Computed values

DFT-HSE06 run on Mn₃Co₄Pb (I4/mmm) finished: electronic DOS in a window of about ±0.2 eV centered on the Fermi energy = 0.427 states/eV per atom, near-EF spin polarization = -35.81 %, largest local magnetic moment (spin contribution) = 4.172 μ_B
DFT-HSE06 run on niobium metal (Fddd), +0.75% biaxial strain in the (010) plane finished: electronic DOS in a window of about ±0.2 eV centered on the Fermi energy = 0.902 states/eV per atom, average Fermi velocity = 6.361 10⁵ m/s, ΔE vs. the undeformed cell = 1.669 meV/atom, average in-plane stress (tensile positive) = 1.780 GPa
PBEsol+SOC run on VFeCoGa (F4̄3m) finished: electronic DOS in a window of about ±0.2 eV centered on the Fermi energy = 0.819 states/eV per atom, largest local magnetic moment (spin contribution) = 0.559 μ_B, maximum absolute m_orb over all atomic sites = 0.007 μ_B
DFT-r2SCAN run on SrAg₂PbS₄ (I4̄2m) finished: electronic DOS in a window of about ±0.2 eV centered on the Fermi energy = 0.559 states/eV per atom, Hill shear modulus = 12.91 GPa, VRH-averaged elastic modulus E = 35.63 GPa, νH = 0.380
rMS-RPBEl run on VPtGe (P21/m), +1.5% biaxial strain in the (100) plane finished: electronic DOS in a window of about ±0.2 eV centered on the Fermi energy = 0.530 states/eV per atom
DFT-r2SCAN run on ReAg₈ (I4/mmm) finished: electronic DOS in a window of about ±0.2 eV centered on the Fermi energy = 0.436 states/eV per atom, near-EF spin polarization = -43.74 %, largest local magnetic moment (spin contribution) = 2.614 μ_B
LAK run on BaPt3Ga2 (P6/mmm) (remark: doubtful) finished: electronic DOS in a window of about ±0.2 eV centered on the Fermi energy = 0.245 states/eV per atom
DFT-PBEsol run on Sc₃Au₂Zn (P4/mmm) finished: electronic DOS in a window of about ±0.2 eV centered on the Fermi energy = 0.798 states/eV per atom, Hill shear modulus = 39.92 GPa, VRH-averaged elastic modulus E = 106.0 GPa, elastic stiffness constant C11 = 134.5 GPa, elastic stiffness constant C12 = 88.73 GPa, elastic stiffness constant C13 = 89.04 GPa